When W on Hf's site next to Y on Hf's site in monoclinic HfO2 (P21/c) (charge 0, spin 1/2, about C1 symmetry, nucleus: W with 7 O at 1.92 to 2.22 Å, part of the defect and with the most spin) is calculated with DD-PBE0 on HSE06 geometries (remark: transition-metal guests' couplings missed their lab check; much of the isotropic part may be the PAW potential's error; the PAW potential made test molecules' isotropic parts too large; the orbital term is left out, and may be large; the isotropic part lacks core polarization), the isotropic ¹⁸³W hyperfine coupling a is -196 MHz.